Computed values

We ran r2SCAN meta-GGA on the (11-20) surface plane of ZnLi2F4 (R-3, No. 148) (remark: perhaps lowered by a distortion) and found that its surface energy is 0.4 J/m2.